1. zinc-blende aluminum antimonide: r²SCAN shear modulus G 33 GPa, Young modulus 82 GPa; vs lab value: shear modulus 33 GPa (polycrystal, 298 K), Young's modulus 79.4 GPa (zincblende, isotropic polycrystal average)
2. Li2Mg30Zn8O39 (P4/mmm): r²SCAN shear modulus G 114 GPa, Young modulus 277 GPa
3. CaGd3N4 (Pm-3m): r²SCAN shear modulus G 89 GPa, Young modulus 221 GPa
4. Ac2BeO4 (P21/c): r²SCAN shear modulus G 56 GPa, Young modulus 145 GPa
5. TiVGaGeC (Pnma): r²SCAN shear modulus G 93 GPa, Young modulus 231 GPa
6. Rb10K9In(N3)20 (P1): r2SCAN+rVV10 shear modulus G 12 GPa, Young modulus 32 GPa
7. TlSbO2 (C2/c): r2SCAN+rVV10 shear modulus G 17 GPa, Young modulus 42 GPa
8. K2CaBr4 (Pbam): r2SCAN+rVV10 shear modulus G 9 GPa, Young modulus 24 GPa